ordered In$_{0.5}$Al$_{0.5}$S$_{0.25}$Te$_{0.75}$ in P3m1, +1% (0001) biaxial strain by PBEsol+D3(BJ) → electron effective mass 0.16 m_e
sodium barium lanthanum bromide (NaBaLaBr$_6$) in P3, +1% (0001) biaxial strain by HSE06 (remark: doubtful: the differences between the cells may be largely numerical noise or rounding) → electron effective mass 1.23 m_e
C$_6$H$_3$I$_2$NSe$_3$ in P$\bar{1}$ by TASK (remark: doubtful) → electron effective mass 1.84 m_e
At2 Cl2 Cs2 Sn1 in I4/mmm by r2SCAN → electron effective mass 0.29 m_e
Al2 S1 Se2 in I4$_1$md, -3.6% axial strain along [110] at fixed cross-section by HSE06 → electron effective mass 0.40 m_e
Al6PAs2Sb3 in Cm by LDA → electron effective mass 0.12 m_e
Ag1 Al1 Na1 S4 Tl1 in I$\bar{4}$, keeping the CuAgTlAlS$_4$ lattice by r2SCAN → electron effective mass 0.33 m_e
Mo3 Se5 Te1 in Cm by GFN1-xTB (tight binding) (remark: doubtful: it relaxed to a cell whose proportions differ from the given one's by over 8%) → electron effective mass 0.95 m_e
Ag5 Cl1 Se2 in C2/m, +0.8% (001) biaxial strain by vdW-DF-C09 → electron effective mass 0.21 m_e
Sc3BiSeO5 in P21/m by r2SCAN (remark: doubtful) → electron effective mass 1.06 m_e
ordered BaLaCuSe$_{1.5}$S$_{1.5}$ in Pm, +4.5% (001) biaxial strain by r2SCAN → electron effective mass 0.66 m_e
C$_{12}$H$_{36}$Cl$_{12}$O$_6$S$_6$Tc$_3$ in P$\bar{1}$, P = 3 GPa by r²SCAN+rVV10 (remark: doubtful) → electron effective mass 4.62 m_e
PtS2Cl6 in P-1, at 1 GPa by r²SCAN+D3(BJ) (remark: doubtful) → electron effective mass 0.77 m_e
ordered Sn$_{0.5}$Ge$_{0.5}$S$_2$ in P$\bar{4}$2c by PBEsol → electron effective mass 0.23 m_e
delafossite AgInO$_2$ in R$\bar{3}$m, -1% (11$\bar{2}$0) biaxial strain by GAM → electron effective mass 0.26 m_e
YAgSeTe in R-3m by GAM → electron effective mass 0.61 m_e